Calculated properties

PBEsol ΔSCF on r²SCAN+rVV10 geometries gives a V atom (in ClHO2V; bonded to 2 O and Cl, and to O of the surface) of the adsorbed product of the step O-VOCl2* + H2O → O-VOCl(OH)* + HCl (earlier: VOCl3 binds at O-H and loses Cl as HCl) on α-cristobalite SiO2(101) with 4.9 single silanols per nm² (coverage 0.61 per nm²) (remark: not checked against measurements; the product may have lower forms; less sure, as electrons probably drifted into a level that the hole pulls down; less sure for a transition metal in a compound) a ΔBE(V 2p3/2) vs. V bonded to O and 3 Cl in VOCl3(g) of -0.99 eV.